{"compound": "O_i near the a-HfO2/a-Al2O3 interface", "system": "host a-Al2O3, depth from interface 2: 5.1 Å, bonded neighbors: 2 O at q = +2, 3 Al at q = -2, Fermi level: VBM of a-HfO2, reservoir: O2 molecules", "method": "r2SCAN", "remark": "one site in one model; the defect moves or rebonds away from this site; not checked against measurements", "E^f (q = 0) [eV]": 0.93, "E^f (q = -1) [eV]": 2.03}
{"compound": "CH3CH(CH3)NCHCHNC(CH3)CH3 on (010)-oriented NiSi with a mixed Ni/Si terminating layer (crystal axes chosen so that b < a < c)", "method": "rev-vdW-DF2", "remark": "this method missed its lab check", "formation energy w.r.t. CH4(g) + NH3(g) + H2(g) [eV]": 5.29}
{"compound": "hafnium substituting for indium near the interface of amorphous HfO2 on amorphous In2O3", "system": "6.6 Å into the amorphous In2O3 from interface 1, at a site bonded to 6 O, Fermi level at the VBM of amorphous In2O3, against hcp Hf and tetragonal In", "method": "r2SCAN", "remark": "one site in one model; not checked against measurements", "E^f (q = +1) [eV]": -6.95}
{"compound": "Ti(N(CH3)2)3Cp adsorbed on Si-terminated C54-TiSi2(111) precovered with 2.8 (Cp) per nm²", "system": "slab area 1.82 × 10⁻¹⁴ cm² per cell", "method": "rev-vdW-DF2", "remark": "this method missed its lab check on clean surfaces", "formation energy E_f with respect to Ti(N(CH3)2)3Cp(g) [eV]": -0.69}